| compound | space group | system | theory | remark | result |
|---|---|---|---|---|---|
| product complex for the gas-phase silylation reaction GaF3 + Si2Cl6 → Ga(SiCl3)F2 + SiCl3F | - | singlet | ωB97X-D3(BJ) | - | ΔS with respect to the free reactants at 298 K and 1 bar -146.6 J/(mol K); sum of Hirshfeld charges on the atoms of the first reactant -0.25 e |
| non-crystalline Ga-Zn oxide of metal composition Ga:Zn = 5:1 | - | Ga atom (bonded to 5 O at 1.93 to 1.99 Å), defect-free, quenched sample 4 | r2SCAN | such values missed their lab check; a learned potential made the glass | ⁷¹Ga NMR quadrupolar coupling parameter C_Q 22.8 MHz; EFG asymmetry parameter η 0.39 |
| m-hafnium(IV) oxide | - | V_O–V_Hf complex, on the O site with 3 Hf neighbours at a mean 2.08 Å, net spin 1 μB at charge +1 and 0 μB at charge 0 | DD-r²SCAN | such values missed their lab check | vertical photoluminescence energy for electron capture at charge +1 3.05 eV; vertical defect-to-conduction-band transition energy, initial charge 0 6.35 eV |
| AlPd | P213 | V_Al–O_i complex | r²SCAN + defect scattering theory | not checked against measurements; only metastable, as the same atoms are lower as a pair | residual resistivity increase per at.% of defects, dilute limit 67.3 μΩ cm per at.% |
| reaction AlI3* → AlI2* + I* on Al-terminated γ-TiAl(110) precovered with 17.5 Al per nm² | - | 1.37 nm² cell | rev-vdW-DF2 | this method missed its lab check on clean surfaces' barriers | ETS − EIS, with the adsorbed reactant as initial state 0.18 eV; TS energy vs. gas-phase reactant -1.62 eV |
| rearranged form of amorphous SiO2 with F | - | one impact of a neutral 5 eV F atom, incident along the normal, on a line that passes 0.56 Å from F 1.4 Å below the top and 0.92 Å from Si 2.3 Å below the top, slab at 0 K | r²SCAN+rVV10 on r²SCAN geometries | not checked against measurements; one trajectory, not a mean; a learned potential made the glass | net energy change after the F impact: relaxed slab with the F plus whatever left it at rest, minus pristine slab plus free F -0.71 eV |
| perovskite (CaTiO3)_8 containing 1 substitutional Pb at Ca positions | - | stress-free, space group Pm, pseudocubic axes a ≤ b ≤ c, single domain at 0 K and fixed strain | LDA | the same calculation in r2SCAN+rVV10 missed its lab check; the perovskite cell's tilts and polarity may come from its cation order; the cell is polar, so this may be a frozen ferroelectric's response; r2SCAN+rVV10 overestimates undoped CaTiO3's permittivity | dielectric constant along a between fields of ±1 MV/cm 156; field-induced polarization along a at 1 MV/cm 13.72 μC/cm2; volumetric energy density on charging to 1 MV cm⁻¹ along a 5.99 J/cm³ |
| Co (cobalt metal) | P63/mmc | in tension along [2-1-10], other stresses relaxed | r2SCAN | past the peak, where the crystal may have given way | true stress in tension at 3.4% strain 3.19 GPa |
| bare iridium (111) substrate | - | band of the Mo-O stretch of O bonded to Ir and Mo (one mode per cell) at the reacting site after the step MoOCl4 → MoOCl3* + Cl*, 1.0 nm² cell | r²SCAN+rVV10 | the product may have lower forms | mean bond length ⟨r⟩ of the stretching bonds 1.768 angstrom; longitudinal interatomic force constant (Cartesian IFC) of the bond 28.6 eV/Å² |
| β-Si3N4(0001) with 6.0 NH2 and 6.0 NH per nm² | - | reaction N-TaCl4* + N2H4 → N-TaCl3(NHNH2)* + HCl (co-reactant's ligand exchange; following N-H* + TaCl5 → N-TaCl4* + HCl; the grafted Ta is bonded to one N of the surface; one surface proton has also moved), 1.50 nm² cell | RPBE//r²SCAN+rVV10 | r2SCAN+rVV10 missed its lab check on barriers; a higher saddle may lie on the way; other bonds change too | activation barrier, largest rise from a minimum to a saddle 1.37 eV; transition state energy ETS referenced to the non-interacting reactants 0.99 eV; Ea,rev from an intermediate 0.52 eV |
| AlCTi2 | P63/mmc | beryllium diffusion by exchange with a vacancy, on Al's site, paired with a vacancy of Al | optB86b-vdW on r²SCAN geometries | the same calculation in r2SCAN missed its lab check | extrinsic diffusion activation energy (fixed vacancy concentration) 0.78 eV |
| AlN(0001) with 0.75 F per top-layer Al atom | - | surface Al atom (bonded to 3 N and F; 1.8 Å below the adsorbate-free surface's top heavy atom; one of 2 alike) beside intact adsorbed NH3, coverage 1.00 per nm² | r²SCAN+rVV10 | the slab has an unscreened polarization field; a bond of the surface opens | Al-N bond length (min) 1.86 angstrom; distance from Al to its farthest bonded N neighbor 1.91 angstrom; d(Al–F) 1.92 angstrom |
| ScAl7N8 | Cm | Li on Sc's site, an ordered alloy | r²SCAN with HSE06 band edges + a polaron self-interaction correction | such peaks were too low in GaN | luminescence peak if a centre of charge -1 captures an electron radiatively 2.28 eV |
| N on O's site near the interface of amorphous Al2O3 on amorphous InGa3Zn2O8 | - | 0.2 Å into the amorphous InGa3Zn2O8 from interface 1 | HSE06 | one site in one model; a metastable level; the glass itself may hold the carrier; this method missed its lab check | defect level (+1/0) above EV of a-InGa3Zn2O8 2.17 eV |
| alpha-SnO | P4/nmm | F on O's site next to interstitial H, charge 0, atom: Sn with 1 H at 1.93 Å and 3 O at 2.23 to 2.26 Å, 1.9 Å from the defect | r²SCAN ΔSCF | such values missed their lab check, which had only other elements | ΔBE(Sn 3d) vs. defect-free bulk -0.29 eV; initial-state Sn 3d binding-energy shift with respect to the pristine crystal -0.05 eV; core-hole screening component of the tin 3d XPS chemical shift vs. the defect-free crystal -0.24 eV |
| bare Mo(110) slab | - | Cl atom (in Cl2W; bonded to W) of reacted WCl6 (split into Cl2W (on Mo) and 4 × Cl (on Mo)), coverage 0.89 per nm² | r²SCAN ΔSCF on r²SCAN+rVV10 geometries | not checked against measurements; other products may be lower | Cl 2p3/2 binding energy shift relative to Cl bonded to W in gas-phase WCl6 (work function of the adsorbate-free surface added) -2.63 eV; Cl 2p3/2 BE shift, initial-state part (adsorbate-free surface WF added, reference: Cl bonded to W in gas-phase WCl6) -0.87 eV; Cl 2p3/2 BE shift due to final-state effects, referenced to Cl bound to W in WCl6 vapor (WF of the adsorbate-free surface added to the BE) -1.76 eV |
| BiSbTe3 | P2/m | Fe on Bi's site, an ordered alloy | DD-RSH-CAM | a further charge may be stable; this method missed its lab check | highest thermodynamically stable charge state 0.00 e; lowest stable charge state -1 e |
| interstitial H in the SiO2/Si(110) interface region | - | 3.0 Å into the amorphous SiO2 from interface 2, bonded to 1 O at charge +1, bonded to 1 Si at charge -1, Fermi level at the VBM of Si, against H2 molecules | HISS | one site in one model; its rebonding leaves an atom further out short of a bond; the H stays a proton, with its electrons on the stack's own atoms; not checked against measurements | formation energy (q = 0) 1.96 eV |
| otherwise clean (10-10)-oriented GaN surface | - | reaction In(CH3)2* + H* → InCH3* + CH4(g) (elimination from an adsorbed fragment; the group's CH3 leaves with the other site's H) at two bonded surface atoms (Ga-H and N-In(CH3)2), 1.32 nm² cell | HSE06-D3(BJ)//r²SCAN+rVV10 | not checked against measurements; the surface rearranged as it relaxed | activation energy Ea 2.56 eV; energy barrier of the reverse surface reaction, from adsorbed products 2.30 eV |
| an SnS-type monolayer of GeS | - | at -2% biaxial strain, in a form that is relaxed from a start with the two planes slid opposite ways, and the metals close together between the chalcogens, on the polar form's lattice | r²SCAN+rVV10 | not checked against measurements; the gap closes away from the polar form, so it's sensitive to the k-mesh | relative energy E_rel with the polar configuration as reference 70.72 meV per 4-atom cell |
| single Ru adatom at a close-packed step of Pt(100) | - | - | PBEsol | the same calculation in r2SCAN+rVV10 missed its lab check on barriers | upper-terrace diffusion barrier (hopping) 1.307 eV; edge-diffusion activation barrier at the lower step edge (hop mechanism) 0.952 eV; step-down diffusion barrier via the hopping mechanism, relative to the upper-edge site 1.447 eV; ESB for a descending hop (descent transition state relative to terrace transition state) 0.189 eV; descent saddle-point energy for the exchange mechanism, relative to the upper-edge adsorption site 0.500 eV; EES (exchange), descent saddle relative to terrace saddle -0.758 eV |
| 4H-carborundum | - | Au_i, 4H polytype, charge -1, on the Si site with 4 C at 1.88 to 1.89 Å, atom: Au with 4 C at 2.05 to 2.49 Å and 1 Si at 2.27 Å, part of the defect | r2SCAN | - | net Bader charge on Au in the ground state -0.24 e |
| the reaction Si2Cl6* → SiCl2SiCl3* + Cl* on Si-terminated C54-TiSi2(111) precovered with 8.8 Si per nm² | - | 1.36 nm² cell | harmonic transition-state theory on r²SCAN+rVV10//rev-vdW-DF2 | the same calculation in rev-vdW-DF2 missed its lab check on clean surfaces' barriers; DFT didn't follow the whole path | log₁₀ of the forward rate constant kf (s⁻¹) at 200 °C 6.3; log₁₀ of the forward rate constant kf (s⁻¹) at 300 °C 7.3; log₁₀ of the forward rate constant kf (s⁻¹) at 400 °C 8.0; log10 of the reverse rate constant in s⁻¹ at 300 °C, per site at unit coverages 0.7; common logarithm of the reaction probability per molecule striking the surface from the gas at 300 °C -5.5 |
| (110)-oriented α-PdCl2 | - | reaction Pd(Me2amd)* + Cl* + H(Me2amd)(g) → Pd(Me2amd)2* + HCl(g) (Me2amd = N,N'-dimethylacetamidinate) at a top Pd atom (originally bonded to 4 Cl), 1.55 nm² cell | RPBE//r²SCAN+rVV10 | not checked against measurements | reaction energy of the ligand's uptake 0.47 eV |
| interstitial O in amorphous In-Ga-Zn oxide (In:Ga:Zn = 5:1:3) | - | at a site where it rests at charge 0 as a peroxide ion, with O bonded to Zn at 2.03 Å, In at 2.18 Å, In at 2.65 Å, and O bonded to In at 2.10 Å, In at 2.16 Å | DD-PBE0 | a learned potential made the glass; not checked against measurements, and a related check on crystals missed; a single hole may be bound too weakly; one site in one model | (0/-1) charge transition level below the CBM 0.86 eV |
| N6Ta5 | P63/mcm | Cr_Ta, the lowest of the inequivalent sites | RPBE on r²SCAN geometries | not checked against measurements | defect formation energy of dissolved Cr, chemical potentials fixed by bulk Cr and bulk Ta 0.61 eV |
| amorphous In-Ga-Zn-O (In:Ga:Zn = 2:1:2) | - | Ga atom (bonded to 4 O; 3.55 Å from the defect) (the lower in shift of 2 such) at an O vacancy with one H 2.2 Å away (charge -1; as H on metal; the missing O was bonded to 2 In and 1 Zn; the metals nearest to the vacant site are Zn at 1.7 Å, In at 2.0 Å, In at 2.4 Å, Zn at 2.9 Å and Ga at 3.5 Å) | r2SCAN | not checked against measurements; a learned potential made the glass; metals trap two of the electrons, and in HSE06 such forms are almost never as stable as charge +1; without the cell's charged background, about 0.2 eV higher per unit of positive charge; with the core hole its sign may differ | initial-state Ga 1s core-level shift (CLS) from the mean Ga binding energy in the defect-free film 0.47 eV; ΔEB(Ga 1s, initial state) with respect to the same site in the defect-free cell 0.27 eV |
| a single Zn adatom at an A step (with a square microfacet) of Rh(111) | - | - | PBEsol | - | first-neighbour Rh distance at the step foot 2.53 angstrom; Bader net atomic charge at the bottom of the step 0.35 e; Hirshfeld spin moment, absolute value, at the step's foot 0.00 Bohr magnetons |
| WC | P-6m2 | Os migration by the interstitial mechanism | RPBE on r²SCAN geometries | not checked against measurements | migration energy in the (001) plane 0.81 eV; Em (3D), upper bound 3.61 eV; formation energy of the highest transition state for Os migration, referenced to bulk Os 12.38 eV |
| wurtzite zinc monoxide | - | Fe_Zn, net spin 5 μB at charge +1 and 4 μB at charge 0 | HISS | such values missed their lab check | E(q = +1, Req of q = 0) − E(q = +1, Req of q = +1) 1.06 eV; Huang–Rhys factor for lattice relaxation after the charge-state change 0 → +1, evaluated in charge state +1 16; ħω_eff, charge state q = +1, along the +1/0 configuration coordinate 64 meV; E(q = 0, Req of q = +1) − E(q = 0, Req of q = 0) 1.05 eV; Huang–Rhys factor for lattice relaxation after the charge-state change +1 → 0, evaluated in charge state 0 18; ħω_eff, charge state q = 0, along the +1/0 configuration coordinate 57 meV |
| alpha-aluminum(III) oxide | - | Cd_Al, charge 0, spin 1/2, about C1 symmetry, nucleus: O with 3 Al at 1.81 to 1.92 Å and 1 Cd at 2.05 Å, 2.81 Å from the atom with the most spin | HSE06 | - | p contribution to the site's PAW-sphere spin magnetisation 0.055 electrons |
| diamond cubic elemental silicon | - | O_i–N_i complex, net spin 0 μB at charge +1 and 1 μB at charge 0 | DD-r²SCAN | one charge is never the lowest (negative U); one vibration describes it poorly; the carrier changes its orbital on the way; from an extrapolated curve; such barriers missed their lab check, and real ones can be far lower | Eb,n (classical, CC diagram, q = +1 before capture) 0.12 eV; Marcus barrier for conduction-band electron capture by the +1 charge state 0.07 eV; Marcus barrier for hole capture in charge state 0 0.08 eV |